Relaxed structures from a DFT study of Na on Ga's site at the threading edge (a-type) dislocation in GaN (P63mc)

They can include metastable forms and reference structures, such as a clean host or a free molecule. Learned potentials proposed many of the starting structures, and made any amorphous part.

The defect in the dipole's cell (Ga339N340Na, charge -2), relaxed in r2SCAN:
680
Lattice="27.1075 0 -0.0001 1.6682 27.6389 -0.0003 0 0 10.3674" pbc="T T T"
Ga 26.208 0.347 0.003
Ga 2.51 0.527 0
Ga 5.916 0.686 -0.001
Ga 0.725 3.086 0
Ga 23.967 19.435 0.041
Ga 20.86 22.357 0.013
N 18.031 8.438 1.945
N 21.161 8.372 1.945
N 24.3 8.402 1.945
N 27.412 8.531 1.946
N 14.942 8.592 1.944
N 3.335 8.758 1.939
N 11.93 8.805 1.935
N 6.158 9.163 1.892
N 9.116 9.193 1.887
N 22.707 11.149 1.933
N 19.64 11.18 1.933
N 16.612 11.342 1.937
N 25.762 11.254 1.936
N 1.65 11.488 1.938
N 13.621 11.555 1.936
N 4.585 11.794 1.925
N 10.689 11.832 1.922
N 7.634 11.933 1.919
N 21.179 13.905 1.915
N 24.213 13.958 1.921
N 18.184 14.085 1.926
N 27.184 14.222 1.934
N 15.205 14.315 1.934
N 3.051 14.483 1.935
N 12.227 14.536 1.933
N 6.094 14.64 1.933
N 9.179 14.656 1.933
N 22.69 16.606 1.884
N 19.738 16.797 1.901
N 25.618 16.941 1.927
N 16.786 17.073 1.927
N 1.494 17.196 1.939
N 13.786 17.268 1.935
N 4.542 17.36 1.939
N 7.636 17.422 1.94
N 10.732 17.39 1.939
N 21.327 19.531 1.88
N 23.973 19.625 1.905
N 18.457 19.818 1.911
N 26.93 19.893 1.939
N 15.436 19.99 1.933
N 2.911 20.059 1.938
N 12.342 20.113 1.941
N 6.051 20.152 1.945
N 9.204 20.17 1.945
N 14.132 22.773 1.95
N 19.438 0.173 1.967
N 22.797 0.17 1.962
N 16.069 0.293 1.962
N 26.205 0.308 1.967
N 2.514 0.497 1.965
N 12.675 0.488 1.962
N 5.918 0.666 1.969
N 9.283 0.665 1.968
N 17.813 2.93 1.961
N 21.131 2.877 1.96
N 24.458 2.919 1.961
N 0.726 3.056 1.964
N 14.465 3.063 1.961
N 4.145 3.251 1.968
N 11.064 3.265 1.966
N 7.607 3.451 1.981
N 19.517 5.625 1.955
N 22.774 5.614 1.955
N 16.251 5.715 1.957
N 26.053 5.685 1.958
N 2.272 5.844 1.963
N 12.946 5.879 1.961
N 5.688 6.119 1.975
N 9.54 6.153 1.972
N 20.877 22.36 1.968
N 17.444 22.595 1.95
N 28.094 22.652 1.96
N 4.331 22.816 1.956
N 7.608 22.889 1.954
N 10.866 22.874 1.952
N 22.767 25.053 1.974
N 19.346 25.157 1.961
N 26.217 25.174 1.971
N 2.552 25.396 1.96
N 15.942 25.361 1.956
N 12.582 25.535 1.958
N 5.927 25.554 1.96
N 9.257 25.604 1.961
N 24.524 22.33 2.328
Ga 22.665 18.394 2.543
Ga 19.827 18.639 2.532
Ga 19.464 2.013 2.591
Ga 22.799 2.009 2.589
Ga 16.116 2.132 2.589
Ga 26.168 2.14 2.593
Ga 2.467 2.33 2.595
Ga 12.728 2.327 2.592
Ga 5.902 2.52 2.598
Ga 9.308 2.523 2.596
Ga 21.143 4.714 2.589
Ga 17.865 4.766 2.59
Ga 24.427 4.754 2.59
Ga 0.642 4.886 2.593
Ga 14.561 4.899 2.589
Ga 4.033 5.083 2.598
Ga 11.182 5.103 2.594
Ga 7.598 5.312 2.635
Ga 19.577 7.462 2.59
Ga 22.74 7.45 2.59
Ga 25.898 7.52 2.592
Ga 16.435 7.552 2.591
Ga 1.909 7.665 2.595
Ga 13.344 7.702 2.592
Ga 4.93 7.881 2.596
Ga 10.341 7.911 2.592
Ga 21.167 10.206 2.587
Ga 24.264 10.236 2.589
Ga 18.082 10.275 2.588
Ga 15.048 10.435 2.589
Ga 27.329 10.369 2.591
Ga 3.22 10.6 2.589
Ga 12.057 10.646 2.586
Ga 6.14 10.957 2.589
Ga 9.14 10.981 2.587
Ga 19.639 13.007 2.58
Ga 22.71 12.975 2.581
Ga 25.766 13.086 2.586
Ga 16.632 13.185 2.582
Ga 1.64 13.334 2.587
Ga 13.649 13.402 2.585
Ga 4.609 13.61 2.591
Ga 10.674 13.645 2.589
Ga 7.639 13.734 2.59
Ga 21.169 15.718 2.564
Ga 24.235 15.775 2.576
Ga 18.194 15.924 2.572
Ga 27.182 16.07 2.585
Ga 15.231 16.164 2.581
Ga 3.057 16.317 2.59
Ga 12.229 16.365 2.587
Ga 6.1 16.463 2.59
Ga 9.176 16.477 2.59
Ga 25.527 18.791 2.59
Ga 16.901 18.924 2.575
Ga 1.406 19.046 2.584
Ga 13.86 19.106 2.583
Ga 4.495 19.195 2.587
Ga 10.76 19.222 2.587
Ga 7.628 19.253 2.588
Ga 22.775 21.25 2.582
Ga 19.09 21.588 2.553
Ga 26.391 21.691 2.553
Ga 15.74 21.81 2.571
Ga 2.691 21.886 2.571
Ga 12.473 21.944 2.581
Ga 5.98 21.985 2.585
Ga 9.23 22.003 2.585
Ga 21.044 24.193 2.57
Ga 24.509 24.198 2.604
Ga 17.602 24.422 2.575
Ga 27.977 24.473 2.577
Ga 4.263 24.646 2.585
Ga 14.226 24.607 2.581
Ga 7.597 24.725 2.587
Ga 10.903 24.711 2.586
Ga 22.788 26.902 2.588
Ga 19.405 26.997 2.586
Ga 26.187 27.016 2.579
Ga 2.503 27.223 2.59
Ga 16.005 27.196 2.586
Ga 5.907 27.392 2.591
Ga 9.265 27.45 2.59
Ga 12.616 27.378 2.588
Ga 7.645 8.447 2.718
N 21.143 4.735 4.548
N 17.866 4.784 4.548
N 24.427 4.782 4.549
N 14.566 4.918 4.549
N 16.443 7.546 4.535
N 19.578 7.464 4.537
N 22.738 7.455 4.538
N 25.893 7.523 4.537
N 1.895 7.66 4.533
N 13.365 7.688 4.531
N 4.899 7.859 4.525
N 10.378 7.883 4.521
N 7.649 8.156 4.511
N 21.166 10.196 4.529
N 24.269 10.226 4.53
N 18.075 10.259 4.529
N 15.041 10.414 4.53
N 27.339 10.352 4.531
N 3.232 10.582 4.529
N 12.05 10.624 4.527
N 6.157 10.913 4.508
N 9.127 10.939 4.505
N 19.627 12.984 4.517
N 22.715 12.957 4.518
N 25.787 13.062 4.522
N 16.615 13.158 4.523
N 1.657 13.314 4.529
N 13.632 13.375 4.528
N 4.628 13.583 4.523
N 10.661 13.619 4.522
N 7.642 13.71 4.519
N 21.162 15.684 4.49
N 24.263 15.741 4.502
N 18.177 15.891 4.509
N 15.215 16.135 4.525
N 27.188 16.057 4.527
N 3.073 16.293 4.529
N 12.217 16.344 4.528
N 6.109 16.444 4.529
N 9.173 16.46 4.529
N 22.725 18.329 4.455
N 19.787 18.581 4.463
N 25.513 18.809 4.529
N 16.889 18.892 4.519
N 1.424 19.018 4.53
N 13.854 19.088 4.531
N 4.509 19.179 4.535
N 7.634 19.244 4.536
N 10.759 19.211 4.535
N 22.353 21.088 4.539
N 19.039 21.591 4.535
N 26.61 21.716 4.537
N 15.729 21.812 4.539
N 2.755 21.891 4.534
N 12.472 21.948 4.542
N 6.001 21.991 4.543
N 9.237 22.009 4.543
N 17.595 24.453 4.546
N 28.021 24.54 4.546
N 14.222 24.63 4.547
N 4.284 24.679 4.55
N 7.606 24.746 4.55
N 10.904 24.729 4.549
N 26.215 27.119 4.545
N 19.463 2.042 4.555
N 22.802 2.052 4.554
N 16.114 2.159 4.553
N 26.179 2.198 4.553
N 2.476 2.375 4.558
N 12.725 2.359 4.556
N 5.908 2.549 4.567
N 9.306 2.547 4.566
N 0.641 4.919 4.551
N 4.034 5.115 4.561
N 11.187 5.127 4.558
N 7.607 5.326 4.593
N 21.045 24.217 4.556
N 24.587 24.379 4.593
N 22.792 26.944 4.562
N 19.402 27.026 4.556
N 15.999 27.23 4.552
N 2.522 27.281 4.554
N 5.919 27.428 4.556
N 12.612 27.405 4.555
N 9.269 27.475 4.557
Ga 22.696 16.598 5.148
Ga 21.34 19.462 5.087
Ga 20.897 22.336 5.146
Ga 19.452 0.182 5.181
Ga 22.805 0.195 5.186
Ga 16.08 0.309 5.179
Ga 26.213 0.359 5.185
Ga 2.514 0.532 5.184
Ga 12.679 0.512 5.179
Ga 5.916 0.686 5.183
Ga 9.284 0.683 5.181
Ga 17.82 2.941 5.18
Ga 21.134 2.892 5.181
Ga 24.458 2.942 5.182
Ga 0.726 3.089 5.182
Ga 14.471 3.082 5.179
Ga 4.143 3.283 5.182
Ga 11.066 3.292 5.179
Ga 7.608 3.458 5.182
Ga 19.52 5.63 5.178
Ga 22.773 5.622 5.179
Ga 16.26 5.719 5.176
Ga 26.048 5.697 5.178
Ga 2.264 5.858 5.175
Ga 12.956 5.884 5.171
Ga 5.686 6.143 5.172
Ga 9.536 6.178 5.168
Ga 18.033 8.43 5.179
Ga 21.161 8.369 5.179
Ga 24.298 8.399 5.18
Ga 27.408 8.522 5.182
Ga 14.949 8.575 5.18
Ga 3.326 8.742 5.182
Ga 11.941 8.781 5.179
Ga 6.191 9.109 5.162
Ga 9.089 9.137 5.159
Ga 22.71 11.143 5.177
Ga 19.636 11.17 5.177
Ga 25.771 11.244 5.18
Ga 16.606 11.326 5.177
Ga 1.658 11.475 5.179
Ga 13.615 11.533 5.177
Ga 4.604 11.77 5.177
Ga 10.672 11.805 5.175
Ga 7.635 11.91 5.175
Ga 21.176 13.898 5.169
Ga 24.226 13.95 5.174
Ga 18.175 14.071 5.169
Ga 27.193 14.219 5.176
Ga 15.196 14.294 5.174
Ga 3.065 14.468 5.18
Ga 12.215 14.516 5.179
Ga 6.1 14.628 5.18
Ga 9.174 14.642 5.18
Ga 19.743 16.788 5.154
Ga 25.607 16.957 5.174
Ga 16.788 17.053 5.167
Ga 1.499 17.191 5.18
Ga 13.784 17.251 5.177
Ga 4.544 17.352 5.183
Ga 7.635 17.416 5.182
Ga 10.728 17.38 5.181
Ga 23.901 19.64 5.228
Ga 18.494 19.79 5.16
Ga 26.933 19.905 5.187
Ga 15.455 19.979 5.173
Ga 2.905 20.062 5.184
Ga 12.35 20.109 5.179
Ga 6.047 20.155 5.182
Ga 9.205 20.171 5.181
Ga 17.46 22.607 5.159
Ga 28.187 22.703 5.183
Ga 4.342 22.836 5.178
Ga 14.142 22.785 5.172
Ga 7.61 22.903 5.18
Ga 10.87 22.885 5.178
Ga 22.797 25.065 5.202
Ga 19.373 25.161 5.177
Ga 26.282 25.297 5.206
Ga 2.559 25.439 5.184
Ga 15.954 25.382 5.176
Ga 5.927 25.577 5.181
Ga 9.258 25.622 5.18
Ga 12.586 25.553 5.178
Ga 25.069 22.645 5.284
N 21.289 19.449 7.015
N 19.443 0.165 7.146
N 16.072 0.289 7.145
N 26.223 0.336 7.147
N 2.522 0.507 7.148
N 12.675 0.488 7.145
N 17.815 2.927 7.143
N 21.13 2.877 7.144
N 24.459 2.922 7.146
N 0.733 3.066 7.146
N 14.467 3.062 7.145
N 11.065 3.265 7.15
N 19.517 5.624 7.139
N 22.773 5.614 7.139
N 16.252 5.714 7.14
N 26.053 5.687 7.142
N 2.275 5.849 7.147
N 12.947 5.878 7.145
N 18.031 8.437 7.128
N 21.16 8.372 7.128
N 24.299 8.403 7.129
N 27.412 8.533 7.129
N 14.942 8.591 7.128
N 3.335 8.761 7.123
N 11.93 8.804 7.119
N 6.158 9.164 7.075
N 9.116 9.193 7.071
N 22.707 11.15 7.117
N 19.64 11.178 7.117
N 16.611 11.341 7.12
N 25.762 11.255 7.12
N 1.648 11.492 7.122
N 13.621 11.554 7.12
N 4.585 11.794 7.108
N 10.689 11.832 7.106
N 7.634 11.933 7.103
N 21.177 13.903 7.098
N 24.214 13.959 7.105
N 18.182 14.081 7.108
N 27.18 14.232 7.117
N 15.205 14.314 7.117
N 3.051 14.483 7.117
N 12.227 14.535 7.117
N 6.094 14.639 7.117
N 9.179 14.655 7.116
N 22.689 16.589 7.06
N 19.733 16.789 7.084
N 25.604 16.973 7.111
N 16.784 17.07 7.11
N 1.497 17.197 7.118
N 13.785 17.267 7.119
N 4.544 17.358 7.123
N 7.637 17.421 7.123
N 10.731 17.39 7.122
N 23.917 19.72 7.136
N 18.446 19.811 7.097
N 26.952 19.897 7.107
N 15.43 19.991 7.115
N 2.92 20.061 7.126
N 12.34 20.113 7.125
N 6.055 20.152 7.128
N 9.205 20.17 7.128
N 20.81 22.336 7.121
N 24.962 22.533 7.131
N 17.419 22.602 7.123
N 28.211 22.687 7.124
N 4.362 22.822 7.133
N 14.126 22.776 7.131
N 7.618 22.891 7.136
N 10.867 22.875 7.135
N 19.35 25.143 7.146
N 26.306 25.259 7.148
N 2.58 25.416 7.143
N 15.94 25.363 7.139
N 12.582 25.536 7.142
N 5.937 25.559 7.143
N 9.26 25.606 7.144
N 22.803 0.17 7.153
N 5.921 0.67 7.152
N 9.284 0.666 7.151
N 4.148 3.256 7.152
N 7.609 3.452 7.164
N 5.689 6.121 7.159
N 9.54 6.153 7.156
N 22.765 25.031 7.153
Ga 22.694 18.362 7.7
Ga 19.789 18.611 7.739
Ga 19.002 21.592 7.748
Ga 19.465 2.008 7.774
Ga 22.798 2.012 7.777
Ga 16.118 2.129 7.773
Ga 26.177 2.157 7.78
Ga 2.472 2.337 7.78
Ga 12.728 2.327 7.775
Ga 5.903 2.523 7.782
Ga 9.308 2.524 7.78
Ga 21.142 4.714 7.774
Ga 17.865 4.765 7.773
Ga 24.426 4.757 7.775
Ga 0.645 4.892 7.777
Ga 14.562 4.898 7.773
Ga 4.035 5.086 7.782
Ga 11.182 5.103 7.778
Ga 7.6 5.313 7.818
Ga 19.577 7.462 7.774
Ga 22.74 7.451 7.774
Ga 25.898 7.522 7.776
Ga 16.435 7.551 7.774
Ga 1.91 7.668 7.778
Ga 13.344 7.701 7.775
Ga 4.93 7.883 7.779
Ga 10.341 7.91 7.775
Ga 21.167 10.206 7.771
Ga 24.264 10.237 7.773
Ga 18.082 10.274 7.772
Ga 15.048 10.434 7.772
Ga 27.329 10.37 7.775
Ga 3.219 10.603 7.772
Ga 12.057 10.646 7.77
Ga 6.14 10.957 7.773
Ga 9.14 10.981 7.771
Ga 19.638 13.005 7.764
Ga 22.71 12.975 7.764
Ga 25.767 13.087 7.769
Ga 16.63 13.182 7.767
Ga 1.637 13.34 7.769
Ga 13.649 13.401 7.768
Ga 4.609 13.609 7.774
Ga 10.674 13.644 7.773
Ga 7.639 13.733 7.774
Ga 21.166 15.711 7.75
Ga 24.242 15.775 7.758
Ga 18.188 15.916 7.756
Ga 27.173 16.086 7.761
Ga 15.228 16.162 7.765
Ga 3.057 16.315 7.773
Ga 12.228 16.364 7.771
Ga 6.101 16.461 7.774
Ga 9.176 16.476 7.774
Ga 16.885 18.919 7.76
Ga 25.503 18.85 7.753
Ga 1.413 19.039 7.776
Ga 13.855 19.105 7.767
Ga 4.502 19.191 7.773
Ga 10.759 19.221 7.771
Ga 7.63 19.252 7.773
Ga 22.182 21.015 7.764
Ga 26.589 21.716 7.8
Ga 15.722 21.811 7.756
Ga 2.746 21.892 7.779
Ga 12.47 21.944 7.765
Ga 5.997 21.985 7.77
Ga 9.234 22.003 7.769
Ga 21.045 24.181 7.768
Ga 24.595 24.276 7.808
Ga 17.595 24.425 7.762
Ga 28.016 24.495 7.777
Ga 14.224 24.608 7.765
Ga 4.278 24.652 7.772
Ga 7.602 24.727 7.771
Ga 10.904 24.712 7.769
Ga 22.791 26.891 7.784
Ga 19.409 26.991 7.768
Ga 26.216 27.056 7.798
Ga 2.514 27.238 7.777
Ga 16.004 27.197 7.77
Ga 5.912 27.397 7.775
Ga 12.616 27.379 7.772
Ga 9.267 27.451 7.774
Ga 7.645 8.447 7.901
N 22.689 18.312 9.616
N 19.453 2.058 9.737
N 22.802 2.054 9.739
N 16.11 2.163 9.736
N 26.182 2.196 9.741
N 2.476 2.373 9.743
N 12.724 2.36 9.74
N 21.142 4.737 9.732
N 17.863 4.79 9.731
N 24.427 4.781 9.733
N 0.642 4.918 9.736
N 14.565 4.92 9.733
N 4.034 5.114 9.745
N 11.186 5.128 9.742
N 16.441 7.548 9.719
N 19.578 7.464 9.721
N 22.738 7.455 9.721
N 25.893 7.522 9.721
N 1.895 7.658 9.717
N 13.365 7.689 9.715
N 4.901 7.857 9.708
N 10.379 7.883 9.704
N 7.651 8.154 9.694
N 21.165 10.195 9.713
N 24.269 10.224 9.714
N 18.074 10.259 9.713
N 27.34 10.35 9.715
N 15.041 10.414 9.714
N 3.235 10.578 9.713
N 12.05 10.624 9.711
N 6.159 10.911 9.691
N 9.128 10.938 9.688
N 19.626 12.983 9.7
N 22.713 12.954 9.701
N 25.788 13.056 9.705
N 16.615 13.159 9.707
N 1.664 13.303 9.711
N 13.633 13.375 9.712
N 4.633 13.578 9.706
N 10.661 13.619 9.705
N 7.644 13.709 9.703
N 21.158 15.68 9.675
N 24.261 15.733 9.686
N 18.177 15.892 9.693
N 27.209 16.03 9.704
N 15.215 16.135 9.709
N 3.086 16.278 9.712
N 12.217 16.343 9.712
N 6.114 16.442 9.713
N 9.175 16.459 9.713
N 19.798 18.59 9.66
N 25.569 18.743 9.688
N 16.887 18.891 9.702
N 1.454 18.98 9.716
N 13.854 19.088 9.715
N 4.519 19.176 9.719
N 7.637 19.244 9.72
N 10.76 19.211 9.719
N 22.22 21.107 9.692
N 19.003 21.6 9.721
N 26.706 21.629 9.698
N 15.72 21.814 9.723
N 2.775 21.895 9.736
N 12.47 21.948 9.726
N 6.009 21.992 9.729
N 9.239 22.009 9.728
N 21.029 24.231 9.739
N 17.587 24.456 9.73
N 24.528 24.53 9.687
N 28.008 24.528 9.741
N 14.219 24.631 9.731
N 4.284 24.679 9.736
N 7.606 24.747 9.734
N 10.904 24.73 9.733
N 19.392 27.035 9.737
N 22.757 26.992 9.746
N 15.995 27.233 9.735
N 2.522 27.276 9.741
N 5.919 27.428 9.741
N 12.611 27.406 9.739
N 9.268 27.475 9.74
N 5.908 2.549 9.751
N 9.306 2.548 9.75
N 7.606 5.325 9.777
N 26.226 27.113 9.756
Na 24.477 22.307 10.247
Ga 6.192 9.106 10.346
Ga 9.09 9.137 10.342
Ga 22.691 16.584 10.34
Ga 19.743 16.792 10.341
Ga 18.49 19.793 10.347
Ga 19.437 0.201 10.365
Ga 22.804 0.186 10.357
Ga 16.075 0.314 10.362
Ga 12.677 0.514 10.364
Ga 9.284 0.683 10.365
Ga 17.814 2.949 10.363
Ga 21.133 2.891 10.363
Ga 24.459 2.938 10.364
Ga 14.469 3.085 10.362
Ga 4.143 3.282 10.366
Ga 11.065 3.293 10.363
Ga 7.607 3.458 10.366
Ga 19.52 5.631 10.362
Ga 22.774 5.621 10.363
Ga 16.257 5.722 10.36
Ga 26.048 5.696 10.362
Ga 2.264 5.857 10.359
Ga 12.955 5.885 10.355
Ga 5.686 6.141 10.356
Ga 9.535 6.178 10.352
Ga 18.033 8.43 10.363
Ga 21.161 8.368 10.363
Ga 24.298 8.398 10.364
Ga 27.408 8.52 10.366
Ga 14.949 8.576 10.363
Ga 3.328 8.739 10.366
Ga 11.941 8.782 10.363
Ga 22.71 11.141 10.361
Ga 19.636 11.169 10.361
Ga 25.771 11.24 10.364
Ga 16.606 11.326 10.361
Ga 1.661 11.468 10.363
Ga 13.615 11.533 10.361
Ga 4.606 11.766 10.361
Ga 10.673 11.805 10.359
Ga 7.636 11.91 10.358
Ga 21.174 13.894 10.354
Ga 24.226 13.942 10.359
Ga 18.176 14.072 10.354
Ga 27.202 14.201 10.359
Ga 15.196 14.294 10.358
Ga 3.071 14.459 10.364
Ga 12.215 14.516 10.362
Ga 6.102 14.626 10.364
Ga 9.174 14.642 10.364
Ga 25.637 16.91 10.354
Ga 16.788 17.053 10.353
Ga 1.514 17.172 10.365
Ga 4.548 17.35 10.365
Ga 13.784 17.251 10.362
Ga 7.637 17.416 10.366
Ga 10.729 17.38 10.365
Ga 21.347 19.475 10.354
Ga 26.963 19.896 10.359
Ga 15.454 19.98 10.359
Ga 2.909 20.06 10.359
Ga 12.35 20.109 10.363
Ga 6.05 20.155 10.365
Ga 9.207 20.171 10.365
Ga 17.445 22.612 10.357
Ga 28.127 22.671 10.359
Ga 4.345 22.836 10.366
Ga 14.138 22.786 10.359
Ga 7.613 22.903 10.365
Ga 10.87 22.886 10.363
Ga 22.818 25.097 10.356
Ga 19.368 25.17 10.359
Ga 26.194 25.216 10.359
Ga 2.54 25.425 10.364
Ga 15.95 25.385 10.36
Ga 5.923 25.577 10.365
Ga 9.257 25.623 10.364
Ga 12.585 25.554 10.362
